Simulation summary

intermetallic MgCaAuAg in F-43m by HSE06 hybrid DFT => E_form -0.43 eV atom⁻¹
intermetallic TiNbAu in P4/nmm by DFT (PBEsol) => E_form -0.32 eV atom⁻¹